RhFeO$_3$ [#194] was studied in PBE+U, where its maximum local magnetic moment equals 3.60 Bohr magnetons, its μ_0M_s equals 0.00 T and its ferromagnetic stabilization energy relative to the lowest competing magnetic order equals -280 meV per magnetic atom. Within PBE, BiBa$_3$BO$_3$ [#194] is found to have an E$_f$ of -2.25 eV per atom. Within r2SCAN+rVV10, Ta$_4$NiSe$_3$ [#26] is found to have an E$_f$ of -0.46 eV per atom. Within r2SCAN, CsNiO2 [I4/mcm] (remark: the magnetic order is undecided) is found to have a maximum local magnetic moment of 1.18 Bohr magnetons, a μ_0M_s of 0.34 T, an abs(P(E$_F$)) of 68 % and a ferromagnetic stabilization energy relative to the lowest competing magnetic order of 0.0 meV per magnetic atom.